First-principles data

HSE06 + one-dimensional multiphonon theory gives Cd on Si's site in zinc-blende SiGe [F-43m] (an ordered alloy, net spin 1 μB at charge -1 and 0 μB at charge -2) (remark: from an extrapolated curve; other routes probably dominate; such values missed their lab check badly, and real capture can be far faster) a direct multiphonon hole capture cross-section at 450 K, charge state -2 of 6.6e-22 cm², a C$_p$ (300 K, direct multiphonon capture, defect charge q = -2 before capture) of 2.8e-16 cm³/s and a thermal activation energy of σ$_p$ near 300 K, hole capture by the defect in charge state -2 of 0.21 eV. LAK with a full core hole on r2SCAN geometries predicts that an O atom (neighbours Ga at 1.87 Å (which has 4 O), Zn at 2.09 Å (3 O), In at 2.09 Å (6 O); 3.26 Å from the defect) at an O vacancy (charge 0; the missing O was bonded to 2 Ga and 1 Zn; nearest metals Ga at 2.3 Å, Zn at 2.7 Å, Ga at 3.1 Å, Ga at 3.2 Å and Zn at 3.5 Å) in amorphous InGaZnO$_4$ (broadened by 1 eV, energy scale aligned to the experimental peak of ZnO) (remark: such values missed their lab check; a learned potential made the glass; includes a lasting rearrangement of the glass) has a photon energy at which the O K-edge absorption cross section first reaches 0.25 Mb of 531.56 eV, a centroid energy of the O K-edge absorption spectrum between 528 and 548 eV of 538.25 eV, a location of the 1st of 2 maxima in the O K-edge absorption cross-section of 533.8 eV and an O K-edge XAS peak position (peak 2 of 2) of 538.8 eV. HSE06-D3(BJ)//r2SCAN+rVV10 predicts that the reaction In(Me2amd)2* + F* + H(Me2amd)(g) → In(Me2amd)3* + HF(g) (Me2amd = N,N'-dimethylacetamidinate) at a top In atom (originally bonded to 6 F) on InF$_3$(01$\bar{1}$2) surface (surface area of 1.17 nm² per cell) (remark: not checked against measurements; a state may be metastable; crowded by its periodic images) has a reaction energy for uptake of the ligand of 0.24 eV. transition-state theory on optB88-vdW//r2SCAN+rVV10 predicts that the reaction C2F3O2* + H* → CF3COOH at a full inhibitor layer of CF3COOH (bound by CF3COOH + OH* → C2O2F3* + H2O; 3.4 per nm²) on amorphous SiO2 with 4.1 OH per nm² (1.45 nm² cell) (remark: r2SCAN+rVV10 missed its lab check on layers' densities and losses; one patch of a glass that a learned potential made; the adsorbed product is no minimum; the slab has a lower form) has an E$_A$ (Arrhenius) for volatile product desorption at 250 °C of 0.66 eV and a log10 k$_{des}$ (k$_{des}$ in s⁻¹) for the gaseous product at 250 °C of 10.8. r2SCAN+rVV10+SOC predicts that Cl on As's site in free-standing monolayer arsenene (buckled honeycomb) (remark: depends on the cell's size; the same atoms are lower as another defect; such values missed their lab check) has a charge-state transition level (+1/0) referenced to the VBM of -0.34 eV, a charge-state transition level (+1/0) under the CBM of 2.14 eV and a vacuum-referenced (+1/0) charge transition level of -5.89 eV. DFT-HSE06 gives a boron-on-gallium substitution in alpha-gallium sesquioxide [R$\bar{3}$c, rhombohedral] (each chemical potential set to the energy per atom of the pure element) (remark: not checked against measurements) an E$_{form}$ (E$_F$ at midgap) of 0.26 eV, a thermodynamically stable charge state at E$_F$ = E$_{VBM}$ + E$_g$/2 of 0.00 e and a defect formation energy of the 0 charge state for E$_F$ at the valence band edge of 0.26 eV. ωB97M-V//ωB97X-D3(BJ) gives gaseous CHBr (name: bromomethylene) (remark: not checked against measurements) a first VDE of the corresponding monoanion of 1.72 eV. B2GP-PLYP-D3(BJ)//ωB97X-D3(BJ) predicts that gaseous Sc(OMe) (name: methoxoscandium) (remark: not checked against measurements; spin-contaminated; not a one-electron transition, so may not be a spectrum's first strong band) has a first vertical ionization energy of 6.26 eV.